First-principles data

Crystal; Symmetry; Method; net spin moment [μ_B/atom]
Ca2Gd3Pt2Sb; No. 121; r²SCAN; 2.89
AgTaO(SeO3)2; Cmcm; r²SCAN+rVV10; 0.00
AgCuO2; No. 12; r²SCAN+rVV10; 0.00
V5Si3; P63/mcm; r²SCAN; 0.46